Calculated properties

* Sc8C2TeSeS2 (C2/m): MACE-MPA-0 (machine-learned potential) K$_0$ 63 GPa
* Sr5Ca2 (C2/m): PBEsol K$_0$ 14 GPa
* Ba$_3$SrCa$_2$ (P4/mmm): PBEsol K$_0$ 12 GPa
* Sr$_2$MgAu (P4/mmm): PET-OMat-S (machine-learned potential) K$_0$ 26 GPa
* ordered Mg$_{0.25}$Zn$_{0.75}$Se$_{0.5}$Te$_{0.5}$ (Cm): PBEsol K$_0$ 51 GPa
* Y$_4$RuCu$_3$ (P4/mmm): PET-OMat-S (machine-learned potential) K$_0$ 78 GPa
* Cu$_3$NiTe$_3$Se (R3m): PBEsol K$_0$ 31 GPa
* FeCo$_4$Ni$_8$ (C2/m): PBEsol K$_0$ 232 GPa
* PdZn5 (Amm2): SevenNet-l3i5 (machine-learned potential) K$_0$ 100 GPa
* CaSnSe$_2$ (P4/mmm): r²SCAN K$_0$ 53 GPa
* ScAg3Zn8 (P3m1): PET-OMat-S (machine-learned potential) K$_0$ 79 GPa
* RhPtNi2Ge2 (P4mm): MACE-MPA-0 (machine-learned potential) K$_0$ 178 GPa